Calculated properties

| Crystal | Space group | Method | Result |
|---|---|---|---|
| PtTl2Cs2O6 | #12 | DFT (r2SCAN) | elastic stiffness C11 153 GPa; elastic stiffness C12 76.9 GPa; elastic stiffness C13 30.3 GPa; elastic stiffness C22 154 GPa; elastic stiffness C23 29.4 GPa; elastic stiffness C33 102 GPa |
| Ba2RhO4 | I41/acd | DFT (r2SCAN) | elastic stiffness C11 218 GPa; elastic stiffness C12 85.1 GPa; elastic stiffness C13 68.3 GPa; elastic stiffness C33 177 GPa; elastic stiffness C44 41.1 GPa |